First-principles data

crystal & system & functional & remark & result \\
\hline
bare α-Al2O3(0001) & band of the Al-O stretch of O bonded to two Al and Hf (one mode per cell) at the reacting site after the step HfCl4 → HfCl3* + Cl*, 1.4 nm² cell & PBEsol & such values missed their lab check in r2SCAN+rVV10; other bonds also changed, which the equation doesn't show; the product may have lower forms; less sure, as it couples to atoms that were held & harmonic wavenumber 722 cm-1 \\
a W vacancy near the interface of amorphous HfO2 on monolayer WSe2 & 3.2 Å into the monolayer WSe2 from interface 1, at a site bonded to 6 Se & HSE06+D3(BJ) & one site in one model; this method missed its lab check & isotropic W-183 hyperfine coupling of the atom with the most spin (charge state -1) -27.2 MHz \\
SiH$_2$I on Si-terminated CoSi$_2$(111) with 1.8 preadsorbed PF$_3$ per nm² & cell cross-section 1.12 nm^2 & r2SCAN+rVV10//rev-vdW-DF2 & the same calculation in rev-vdW-DF2 missed its lab check on clean surfaces & formation energy (against SiH4(g), HI(g) and H2(g)) -1.98 eV; change in adsorption energy from the clean surface (positive if weaker) -0.02 eV \\
amorphous In-Ga-Zn oxide (In:Ga:Zn = 2:1:3) & H atom (neighbours In at 1.97 Å (which has 5 O), In at 2.04 Å (5 O); nearest O at 2.52 and 2.69 Å) at an O vacancy holding one H (charge +1; as H on metal; the missing O was bonded to 4 In; nearest metals In at 2.1 Å, In at 2.2 Å, In at 2.4 Å, In at 2.7 Å and Zn at 3.0 Å) & HSE06 on r2SCAN geometries & such values missed their lab check, which had only other elements; a learned potential made the glass & quadrupole coupling C_Q of ²H 0.038 MHz; field-gradient asymmetry η 0.36 \\
BCl$_3$ adsorption on AlN(10$\bar{1}$0) bearing Al–NH$_2$ and N–H terminations, one per top atom & coverage 1.08 × 10¹⁴ cm⁻², molecular state & HSE06-D3//r2SCAN+rVV10 & not checked against measurements & adsorption energy (negative if bound) -1.88 eV \\
gas-phase reaction NbCl5(NMe3) → NbCl5 + NMe3 & - & a collision-limit estimate on PBE0-D3(BJ) & not checked against measurements & log10 of an upper bound on the high-pressure rate constant in s⁻¹ (200 °C) 8.6; log10 of an upper bound on the high-pressure rate constant in s⁻¹ (300 °C) 10.2; log10 of an upper bound on the high-pressure rate constant in s⁻¹ (400 °C) 11.3 \\
CH$_2$CHCH$_2$-precovered Rh(111) (3.0 CH$_2$CHCH$_2$ per nm²) with adsorbed N$_2$ & cell cross-section 1.01 nm^2 & RPBE//rev-vdW-DF2 & the same calculation in rev-vdW-DF2 missed its lab check on clean surfaces & adsorption energy (negative if bound) 0.06 eV; change in adsorption energy from the clean surface (positive if weaker) 0.27 eV \\
untwisted (0°) GaS bilayer with AbbA BccB interlayer registry & layers pressed together at 1 GPa, registry given from bottom to top, anions as capital letters & r2SCAN+rVV10 & not checked against measurements & valence band maximum relative to the vacuum above (at 0.13 of the way from Γ to K) -6.117 eV; share of the valence band maximum on layer 1 from the bottom 49 %; share of the valence band maximum on layer 2 from the bottom 51 %; conduction band minimum relative to the vacuum above (at M) -3.828 eV; share of the conduction band minimum on layer 1 from the bottom 49 %; share of the conduction band minimum on layer 2 from the bottom 51 % \\
amorphous oxide with a metal composition of In:Ga:Zn = 2:1:1 & Ga atom (bonded to 5 O; to 4 O without the defect; 3.76 Å from the defect) at an O vacancy with one H 2.9 Å away (charge -1; as H on metal; the missing O was bonded to 2 In, 1 Ga and 1 Zn; the metals nearest to the vacant site are Ga at 1.6 Å, In at 1.9 Å, Zn at 2.3 Å, In at 2.3 Å and Zn at 3.0 Å) & HSE06 on r2SCAN geometries & such values missed their lab check; a learned potential made the glass; it may ionize in a larger cell; metals trap two of the electrons, and in HSE06 such forms are almost never as stable as charge +1 & quadrupole coupling C_Q of ⁷¹Ga 12.6 MHz \\
amorphous oxide with a metal composition of In:Ga:Zn = 3:1:2 & Zn atom (bonded to 4 O; 2.48 Å from the defect) at an O vacancy holding two H (charge +2; as one H on metal and a hydroxyl; the missing O was bonded to 4 In; nearest metals In at 2.1 Å, In at 2.3 Å, In at 2.3 Å, In at 2.6 Å and Ga at 3.5 Å) & r2SCAN & not checked against measurements; a learned potential made the glass; without the cell's charged background, about 0.2 eV higher per unit of positive charge; with the core hole its sign may differ & initial-state Zn 1s binding-energy shift (relative to its element's mean in the defect-free film) -0.07 eV; initial-state Zn 1s binding-energy shift (relative to the same atom without the defect) 0.31 eV \\
cubic BN & nearest-neighbor Mg$_{B}$–C$_{B}$ pair, charge +1, spin 1/2, about Cs symmetry, nucleus: B with 4 N at 1.52 to 1.57 Å, 1.52 Å from the atom with the most spin & r2SCAN on HSE06 geometries & in a test radical the isotropic part was over 25% off the all-electron value & isotropic ¹¹B hyperfine coupling a -15.4 MHz; axial ¹¹B hyperfine coupling b (A∥ = a + 2b) 0.88 MHz \\
beta-Ga$_2$O$_3$ & nearest-neighbor Be$_{Ga}$–Be$_{Ga}$ pair, charge -1, spin 1/2, on the Ga site with 4 O at a mean 1.84 Å and the Ga site with 4 O at a mean 1.84 Å, about Cs symmetry, nucleus: O with 1 Be at 1.64 Å and 2 Ga at 1.90 to 1.93 Å, 2.7 Å from the atom with the most spin, mean of 2 alike & r2SCAN on HSE06 geometries & in a test radical the isotropic part was over 25% off the all-electron value & isotropic ¹⁷O hyperfine coupling a -3.42 MHz; axial ¹⁷O hyperfine coupling b (A∥ = a + 2b) -5.29 MHz \\